{"formula": "SrPt2Ge2", "sg": "P4/nmm", "xc": "r2SCAN, from the optical spectrum", "Drude plasma energy ħω_p [eV]": 4.88}
{"formula": "tetragonal ThP2S6", "sg": "#84", "xc": "HSE06+D3", "mean atomic volume [Å³ per atom]": 24.8}